{"compound": "HfSn3S8", "space_group": "C2/m", "method": "PBE+D3(BJ)", "cell volume per atom [Å^3/atom]": 22.4}